DFT results

[HISS] InZnHf2 (P4/mmm), (110)-oriented surface, 6.4 Å thick film (remark: doubtful: it includes the strain energy of another functional's geometry): surface energy = 1.6 J/m²
[DFT (PBEsol)] SrS3 (P-42_1m), (100)-oriented surface, 10.0 Å thick film: surface energy = 0.4 J/m²
[rev-vdW-DF2] Al2Pt2Ba (P4/nmm), (100)-oriented surface, 11.1 Å thick film (remark: doubtful: it includes the strain energy of another functional's geometry): surface energy = 1.0 J/m²
[r2SCAN meta-GGA] SnGaMg4 (P4/mmm), (101)-oriented surface, 11.4 Å thick film: surface energy = 0.6 J/m²
[DFT (PBEsol)] GaCu2Ni3 (P-3m1), (11-20)-oriented surface, 7.9 Å thick film: surface energy = 2.0 J/m²
[vdW-DF3-opt2] Y3NiZn2Al3 (P-62m), (10-10) surface, 12.0 Å film (remark: doubtful: it includes the strain energy of another functional's geometry): surface energy = 1.5 J/m²
[DFT (PBEsol)] ZnHgS2 (Cm), (010)-oriented surface, 5.9 Å thick film: surface energy = 0.4 J/m²
[HSE06 hybrid DFT] SnAg2BeS4 (I-42m), (100)-oriented surface, 13.1 Å thick film: surface energy = 0.7 J/m²
[BEEF-vdW] MoRh2 (Pnma), (100) surface, 7.1 Å film (remark: doubtful: it includes the strain energy of another functional's geometry): surface energy = 2.6 J/m²
[DFT (PBEsol)] CuMo4Nb5 (P4/mmm), (101)-oriented surface, 9.4 Å thick film: surface energy = 3.2 J/m²
[r2SCAN meta-GGA] Sb4SeTe5 (Imm2), (100) surface, 8.7 Å film: surface energy = 0.1 J/m²
[HSE06 hybrid DFT] hR24-WB3 (R-3m), (10-10) surface, 6.0 Å film (remark: doubtful: it includes the strain energy of another functional's geometry): surface energy = 3.9 J/m²
[DFT (PBEsol)] Sr3Cu2Ga7 (C2/m), (100) surface, 13.7 Å film (remark: doubtful): surface energy = 0.8 J/m²
[r2SCAN+D3(BJ)-ATM] Al5AuPtSr (Imm2), (100)-oriented surface, 10.3 Å thick film: surface energy = 1.4 J/m²
[r2SCAN meta-GGA] CdMgSe2 (Cm), (010)-oriented surface, 8.5 Å thick film: surface energy = 0.4 J/m²
[DFT (PBEsol)] InAuCo (P3m1), (11-20)-oriented surface, 8.9 Å thick film: surface energy = 0.8 J/m²
[DFT (PBEsol)] W4Mo4Cr (Fmmm), (100) surface, 8.8 Å film: surface energy = 3.3 J/m²
[HSE06 hybrid DFT] Mo3BaTe3 (P6_3/m), (0001)-oriented surface, 6.8 Å thick film (remark: doubtful: it includes the strain energy of another functional's geometry): surface energy = 0.8 J/m²
[PET-OMat-S (machine-learned potential)] ScRh4Ga3 (R-3m), (10-10) surface, 5.0 Å film: surface energy = 1.6 J/m²
[r2SCAN meta-GGA] VCrCsCl6 (P312), (11-20)-oriented surface, 12.4 Å thick film: surface energy = 0.3 J/m²
[DFT (PBEsol)] FeRuSrO6 (P312), (11-20)-oriented surface, 10.1 Å thick film (remark: doubtful: the cell isn't fully relaxed): surface energy = 0.8 J/m²
[WC] La3Ag2Zn (P4/mmm), (110) surface, 5.3 Å film (remark: doubtful: it includes the strain energy of another functional's geometry): surface energy = 1.1 J/m²
[r2SCAN meta-GGA] RhCu3Ga3 (P63/m), (0001) surface, 8.2 Å film: surface energy = 1.1 J/m²
[r2SCAN+SOC] BaSr2Zn4 (Immm), (100) surface, 8.8 Å film (remark: doubtful: it includes the strain energy of another functional's geometry): surface energy = 0.6 J/m²
[MS-B86bl] In3PAs2 (P-3m1), (10-10)-oriented surface, 13.7 Å thick film (remark: doubtful: it includes the strain energy of another functional's geometry): surface energy = 0.6 J/m²
[DFT (PBEsol)] Zr3Te (P4/mmm), (110) surface, 10.5 Å film: surface energy = 1.4 J/m²
[LAK] KF (Pm-3m), (110)-oriented surface, 13.5 Å thick film (remark: doubtful: it includes the strain energy of another functional's geometry): surface energy = 0.4 J/m²
[BLYP] Ru3Ti2Y (P4/mmm), (110)-oriented surface, 4.4 Å thick film (remark: doubtful: it includes the strain energy of another functional's geometry): surface energy = 1.5 J/m²
[MEAM (force field)] Co2Fe2Mn (Fmmm), (001)-oriented surface, 9.9 Å thick film: surface energy = 2.1 J/m²
[PET-OMat-S (machine-learned potential)] Ba2Si (Pnma), (001)-oriented surface, 10.0 Å thick film: surface energy = 0.3 J/m²
[vdW-DF2] VTi2HfO8 (Immm), (010)-oriented surface, 9.8 Å thick film (remark: doubtful: it includes the strain energy of another functional's geometry): surface energy = 0.6 J/m²
[SevenNet-l3i5 (machine-learned potential)] VMnSb2O8 (Cmmm), (010)-oriented surface, 9.8 Å thick film: surface energy = 0.5 J/m²